Sr3MgPd8 [R3m, No. 160] by r2SCAN -> heat of formation -0.58 eV per atom
CoRh2Pt9 [P4/mmm, No. 123] by r2SCAN -> shortest Co–Pt bond length 2.72 Å, nearest-neighbour Pt–Pt distance 2.72 Å, shortest Rh–Pt bond length 2.73 Å
BaLaRh4 [F-43m, No. 216] by r2SCAN -> heat of formation -0.44 eV per atom
MnFe2CoP2 [Pmc21] by r2SCAN -> average net Bader charge per Mn atom 0.86 e, average net Bader charge per Fe atom 0.38 e, average net Bader charge per Co atom -0.01 e, average net Bader charge per P atom -0.81 e
CaCrC [P4/nmm, No. 129] by r2SCAN + SOC -> Cr orbital magnetic moment (spin quantization axis along c) -0.007 Bohr magnetons, orbital moment per Cr atom (M ∥ a) -0.011 Bohr magnetons
SnGeO3 [R-3, No. 148] by r2SCAN+rVV10 -> heat of formation -1.72 eV per atom
Na2SrCdF6 [P21/c, No. 14] by r2SCAN -> conduction-band effective mass 0.58 m_0
C6H6N2O2 [P21/c, No. 14] by r2SCAN + SOC -> SOC-corrected r2SCAN band gap 1.87 eV
ordered BaSn2.5Ge0.5 [I4mm, No. 107] by r2SCAN -> calculated band gap in the presence of spin-orbit coupling 0.00 eV
Sc5Ru3 [P63/mcm] by r2SCAN -> ⟨ε2^inter⟩ (800–2500 nm) 38
BaNi3P3 [Pm-3n, No. 223] by r2SCAN -> shortest Ni–P bond length 2.21 Å, shortest Ba–Ni bond length 3.49 Å
Ca2Cu(PO4)2 [P-1] by r2SCAN shifted to the HSE06 gap -> refractive index n for 589 nm light polarised at 29° to the c axis 1.59, n (λ = 589 nm, E at 27° to a) 1.66, n (λ = 589 nm, E at 58° to b) 1.67